DFT results

Crystal	Space group	System	Method	Theoretical band-gap energy [eV]
orthorhombic BaLaGaO4	P2_12_12_1	start: r²SCAN	GW (G0W0 from r2SCAN)	6.28
trigonal Ge5Te6	P-3m1	-	HSE06	0.00
orthorhombic FeGa2O4	Imma	-	HSE06	1.20
monoclinic Tl2Re3S6	C2/c	-	an optimally tuned hybrid with spin-orbit coupling	1.71
monoclinic Ca2LaTaO6	Pc	-	HSE06	5.79
CsGdSe4	P4/nbm	-	r2SCAN+rVV10	0.87
tetragonal SrCdZn2O4	I-42m	-	HSE06	2.54
tetragonal Ag2HgGeSe4	I-42m	-	HSE06	0.52
orthorhombic Zn3Zr2O7	Cmc2_1	-	an optimally tuned hybrid with spin-orbit coupling	5.06
trigonal BaMg5Bi4	P-3m1	-	HSE06 with spin-orbit coupling	0.00
tetragonal silver orthosilicate	P4_2/n	-	HSE06	1.85
monoclinic Mg6Se5S	C2/m	-	HSE06	2.78
tetragonal In4Sb3P	I-42m	-	HSE06	0.45
trigonal In4Sb2S9	P-3c1	-	HSE06	1.45
rhombohedral In4SnTe8	R3m	-	HSEsol	0.00
rhombohedral Ca4Al2Si2O11	R-3c	-	r2SCAN+rVV10	5.51